Calculated properties

compound & theory & remark & surface-diffusion hop rate per path, lowest-barrier direction, 25 °C [s⁻¹] & surface-diffusion hop rate per path, lowest-barrier direction, 100 °C [s⁻¹] & surface-diffusion hop rate per path, lowest-barrier direction, 250 °C [s⁻¹] & surface-diffusion hop rate per path, lowest-barrier direction, 400 °C [s⁻¹] \\
\hline
a single Fe adatom on Fe(110) & transition-state theory on RPBE & the same calculation in r2SCAN+rVV10 missed its lab check on barriers & 1.9e+08 & 1.2e+09 & 9.7e+09 & 3.1e+10 \\